First-principles data

compound  case  theory  remark  result
hydroxylated (-111) surface of monoclinic HfO2 with 2.3 terminal and 2.3 bridging OH groups per nm²  surface O atom (bonded to 3 Hf, and to Si of the adsorbate; 1.4 Å below the adsorbate-free surface's top heavy atom) beside intact adsorbed SiH3(NMe2), coverage 0.76 per nm²  HSE06 ΔSCF on r2SCAN+rVV10 geometries  its lab check passed, but had no case like this  O 1s BE (vs. E_vac of the adsorbate-free surface, one-point calibration to experiment) 535.70 eV; binding energy offset of the oxygen 1s photoemission peak from the substrate's own peak 0.50 eV
OH-terminated amorphous SiO2 (4.1 OH nm⁻²)  surface O atom (bonded to Si, and to Nb of the adsorbate; 0.2 Å below the adsorbate-free surface's top heavy atom) beside the adsorbed product of the step O-H* + O-NbF4* → (O)2NbF3* + HF (earlier: NbF5 monomer binds at O-H and loses F as HF), coverage 0.69 per nm²  r2SCAN ΔSCF on r2SCAN+rVV10 geometries  its lab check passed, but had no case like this; one small patch, and a learned potential made the glass; the surface is metastable, as it has a lower form; the product may have lower forms  O 1s BE (vs. E_vac of the adsorbate-free surface, one-point calibration to experiment) 538.12 eV; binding energy offset of the oxygen 1s photoemission peak from the substrate's own peak -0.09 eV; initial-state contribution to the substrate-referenced oxygen 1s binding-energy shift 0.52 eV; O 1s final-state shift vs. the substrate line -0.61 eV
hydroxylated α-Al2O3(0001) (15.3 bridging OH/nm²)  O atom (in a molecule with no bond to the surface; bonded to C; one of 3 alike) of intact adsorbed tricarbonyl(2,3-dimethylbutadiene)ruthenium, coverage 0.73 per nm²  HSE06 ΔSCF on r2SCAN+rVV10 geometries  its lab check passed, but had no case like this  O 1s BE (vs. E_vac of the adsorbate-free surface, one-point calibration to experiment) 538.07 eV; binding energy offset of the oxygen 1s photoemission peak from the substrate's own peak 3.92 eV
bare h-La2O3(0001)  O atom (bonded to Ru) of intact adsorbed RuO4, coverage 0.83 per nm²  HSE06 ΔSCF on r2SCAN+rVV10 geometries  its lab check passed, but had no case like this; a little less sure, as it converged slowly  O 1s BE (vs. E_vac of the adsorbate-free surface, one-point calibration to experiment) 535.26 eV
hydroxylated monoclinic ZrO2 (-111) facet with 4.5 μ-OH groups per nm²  surface O atom (bonded to H and 2 Zr, and to Si of the adsorbate; 0.2 Å above the adsorbate-free surface's top heavy atom) beside intact adsorbed trisilylamine, coverage 0.75 per nm²  PBEsol ΔSCF on r2SCAN+rVV10 geometries  its lab check passed, but had no case like this  O 1s BE (vs. E_vac of the adsorbate-free surface, one-point calibration to experiment) 536.83 eV; binding energy offset of the oxygen 1s photoemission peak from the substrate's own peak 2.00 eV